{"formula": "sodium iron trifluoride", "sg": "Cmcm", "xc": "r2SCAN+U", "elastic stiffness constant C11 [GPa]": 122, "elastic stiffness constant C12 [GPa]": 46.9, "elastic stiffness constant C13 [GPa]": 34.9, "elastic stiffness constant C22 [GPa]": 92.7, "elastic stiffness constant C23 [GPa]": 50.1, "elastic stiffness constant C33 [GPa]": 138}
{"formula": "SnCuTb3Se7", "sg": "P6_3", "xc": "r2SCAN", "elastic stiffness constant C11 [GPa]": 99.0, "elastic stiffness constant C12 [GPa]": 38.8, "elastic stiffness constant C13 [GPa]": 41.1, "elastic stiffness constant C33 [GPa]": 63.6, "elastic stiffness constant C44 [GPa]": 26.1}
{"formula": "Rb2BaCr2O8", "sg": "R-3m", "xc": "r2SCAN", "elastic stiffness constant C11 [GPa]": 60.3, "elastic stiffness constant C12 [GPa]": 33.6, "elastic stiffness constant C13 [GPa]": 26.6, "elastic stiffness constant C33 [GPa]": 70.1, "elastic stiffness constant C44 [GPa]": 21.5, "elastic stiffness constant C14 [GPa]": -1.5}
{"formula": "Ni2Zr2Sc", "sg": "C2/m", "xc": "r2SCAN", "elastic stiffness constant C46 [GPa]": 11.4}
{"formula": "IrSr4", "sg": "Cmce", "xc": "r2SCAN+rVV10", "elastic stiffness constant C44 [GPa]": 6.4, "elastic stiffness constant C55 [GPa]": 12.3, "elastic stiffness constant C66 [GPa]": 7.4}
{"formula": "GaTeS3", "sg": "P2_1/c", "xc": "r2SCAN+rVV10", "elastic stiffness constant C44 [GPa]": 15.8, "elastic stiffness constant C55 [GPa]": 15.5, "elastic stiffness constant C66 [GPa]": 10.9, "elastic stiffness constant C15 [GPa]": -2.0, "elastic stiffness constant C25 [GPa]": 8.1, "elastic stiffness constant C35 [GPa]": -7.3}
{"formula": "Mn4BaO8", "sg": "I4/m", "xc": "r2SCAN+U", "elastic stiffness constant C11 [GPa]": 230, "elastic stiffness constant C12 [GPa]": 148, "elastic stiffness constant C13 [GPa]": 104, "elastic stiffness constant C33 [GPa]": 339, "elastic stiffness constant C44 [GPa]": 67.8, "elastic stiffness constant C66 [GPa]": 63.9}
{"formula": "SnHfFe2O6", "sg": "P1", "xc": "r2SCAN+U", "elastic stiffness constant C44 [GPa]": 74.4, "elastic stiffness constant C55 [GPa]": 93.2, "elastic stiffness constant C66 [GPa]": 84.6, "elastic stiffness constant C14 [GPa]": -0.3, "elastic stiffness constant C15 [GPa]": -2.4, "elastic stiffness constant C16 [GPa]": -5.4}
{"formula": "Ga8Ag3Y3", "sg": "Immm", "xc": "r2SCAN", "elastic stiffness constant C44 [GPa]": 60.7, "elastic stiffness constant C55 [GPa]": 46.8, "elastic stiffness constant C66 [GPa]": 69.2}
{"formula": "Ga5PtIrLa", "sg": "Imm2", "xc": "r2SCAN", "elastic stiffness constant C11 [GPa]": 162, "elastic stiffness constant C12 [GPa]": 84.5, "elastic stiffness constant C13 [GPa]": 54.0, "elastic stiffness constant C22 [GPa]": 159, "elastic stiffness constant C23 [GPa]": 88.2, "elastic stiffness constant C33 [GPa]": 159}
{"formula": "barium iron tantalate", "sg": "Fm-3m", "xc": "r2SCAN+U", "elastic stiffness constant C11 [GPa]": 266, "elastic stiffness constant C12 [GPa]": 118, "elastic stiffness constant C44 [GPa]": 112}
{"formula": "AlCoGd3S7", "sg": "P6_3", "xc": "r2SCAN", "elastic stiffness constant C11 [GPa]": 111, "elastic stiffness constant C12 [GPa]": 35.2, "elastic stiffness constant C13 [GPa]": 47.1, "elastic stiffness constant C33 [GPa]": 105, "elastic stiffness constant C44 [GPa]": 38.5}
{"formula": "Ga2TeSe2", "sg": "I4_1md", "xc": "r2SCAN+rVV10", "elastic stiffness constant C11 [GPa]": 63.5, "elastic stiffness constant C12 [GPa]": 14.1, "elastic stiffness constant C13 [GPa]": 12.9, "elastic stiffness constant C33 [GPa]": 48.4, "elastic stiffness constant C44 [GPa]": 21.6, "elastic stiffness constant C66 [GPa]": 13.4}
{"formula": "SnLi", "sg": "P2/m", "xc": "r2SCAN", "elastic stiffness constant C11 [GPa]": 60.8, "elastic stiffness constant C12 [GPa]": 20.4, "elastic stiffness constant C13 [GPa]": 22.3, "elastic stiffness constant C22 [GPa]": 88.5, "elastic stiffness constant C23 [GPa]": 25.3, "elastic stiffness constant C33 [GPa]": 62.2}
{"formula": "Ti2Te3", "sg": "P2_1/m", "xc": "r2SCAN+rVV10", "elastic stiffness constant C46 [GPa]": 7.7}
{"formula": "AuAsTe", "sg": "P-1", "xc": "r2SCAN+rVV10", "elastic stiffness constant C24 [GPa]": -13.6, "elastic stiffness constant C25 [GPa]": -3.6, "elastic stiffness constant C26 [GPa]": 3.0, "elastic stiffness constant C34 [GPa]": -3.1, "elastic stiffness constant C35 [GPa]": -11.7, "elastic stiffness constant C36 [GPa]": 1.4}
{"formula": "Ga4ZnIr3Ca2", "sg": "P-4m2", "xc": "r2SCAN", "elastic stiffness constant C11 [GPa]": 137, "elastic stiffness constant C12 [GPa]": 82.2, "elastic stiffness constant C13 [GPa]": 112, "elastic stiffness constant C33 [GPa]": 166, "elastic stiffness constant C44 [GPa]": 33.1, "elastic stiffness constant C66 [GPa]": 27.8}
{"formula": "Pd4LaSr3", "sg": "P4/mmm", "xc": "r2SCAN", "elastic stiffness constant C11 [GPa]": 88.9, "elastic stiffness constant C12 [GPa]": 31.2, "elastic stiffness constant C13 [GPa]": 28.6, "elastic stiffness constant C33 [GPa]": 86.6, "elastic stiffness constant C44 [GPa]": 15.3, "elastic stiffness constant C66 [GPa]": 18.2}
{"formula": "PdY2CaO6", "sg": "P2_1/c", "xc": "r2SCAN", "elastic stiffness constant C44 [GPa]": 67.0, "elastic stiffness constant C55 [GPa]": 44.1, "elastic stiffness constant C66 [GPa]": 87.6, "elastic stiffness constant C15 [GPa]": 8.3, "elastic stiffness constant C25 [GPa]": 30.6, "elastic stiffness constant C35 [GPa]": -0.8}
{"formula": "Zn6RuMg12", "sg": "R-3", "xc": "r2SCAN", "elastic stiffness constant C15 [GPa]": 9.7}
{"formula": "InZn5Pt6", "sg": "Immm", "xc": "r2SCAN", "elastic stiffness constant C44 [GPa]": 72.2, "elastic stiffness constant C55 [GPa]": 107, "elastic stiffness constant C66 [GPa]": 77.6}
{"formula": "Au2AgMg8", "sg": "Immm", "xc": "r2SCAN", "elastic stiffness constant C44 [GPa]": 47.5, "elastic stiffness constant C55 [GPa]": 34.7, "elastic stiffness constant C66 [GPa]": 45.1}
{"formula": "Ba3La2(CO3)5F2", "sg": "C2/m", "xc": "r2SCAN", "elastic stiffness constant C11 [GPa]": 151, "elastic stiffness constant C12 [GPa]": 41.6, "elastic stiffness constant C13 [GPa]": 45.6, "elastic stiffness constant C22 [GPa]": 146, "elastic stiffness constant C23 [GPa]": 50.4, "elastic stiffness constant C33 [GPa]": 97.1}
{"formula": "AlHo", "sg": "Pbcm", "xc": "r2SCAN", "elastic stiffness constant C11 [GPa]": 144, "elastic stiffness constant C12 [GPa]": 39.9, "elastic stiffness constant C13 [GPa]": 26.6, "elastic stiffness constant C22 [GPa]": 145, "elastic stiffness constant C23 [GPa]": 36.3, "elastic stiffness constant C33 [GPa]": 138}